low-density a-InGaZnO$_{4}$ (ρ = 4.75 g/cm³), O atom (neighbours Ga at 1.82 Å (which has 4 O), In at 2.12 Å (5 O), In at 2.14 Å (3 O); 3.41 Å from the defect) at an O vacancy holding one H (charge 0; as H on metal; the missing O was bonded to 2 In and 1 Ga; nearest metals Ga at 1.8 Å, In at 2.3 Å, Zn at 2.9 Å, In at 3.0 Å and Ga at 3.1 Å) by HSE06 on r²SCAN geometries (remark: a learned potential made the glass; this form is never the stable one in HSE06) => local s spin magnetization inside the PAW sphere 0.011 electrons, p-electron spin moment of the atom within its PAW sphere 0.052 electrons
amorphous Ga-Zn oxide (Ga:Zn = 1:5), Zn atom (neighbours O at 1.95, 1.96 and 1.97 Å; nearest metal Ga at 2.68 Å; 4.86 Å from the defect) at an O vacancy holding one H (charge 0; as H on metal; the missing O was bonded to 1 Ga and 2 Zn; nearest metals Zn at 1.8 Å, Zn at 2.1 Å, Zn at 2.7 Å, Ga at 2.7 Å and Zn at 2.8 Å) by HSE06 on r²SCAN geometries (remark: a learned potential made the glass; this form is never the stable one in HSE06) => local s spin magnetization inside the PAW sphere 0.061 electrons, p-electron spin moment of the atom within its PAW sphere 0.054 electrons, n$_{d}$↑ − n$_{d}$↓ in the atom's PAW sphere 0.006 electrons
indium gallium oxide (amorphous, 1 In per 2 Ga), O atom (neighbours Ga at 1.82 Å (which has 5 O), Ga at 1.90 Å (5 O), In at 2.14 Å (4 O); 3.18 Å from the defect) at an O vacancy holding one H (charge 0; as H on metal; the missing O was bonded to 1 In and 3 Ga; nearest metals Ga at 1.4 Å, Ga at 2.2 Å, In at 2.3 Å, Ga at 2.7 Å and Ga at 3.3 Å) by r2SCAN meta-GGA (remark: a learned potential made the glass; it may ionize in a larger cell; this form is never the stable one in HSE06) => local s spin magnetization inside the PAW sphere 0.010 electrons, p-electron spin moment of the atom within its PAW sphere 0.053 electrons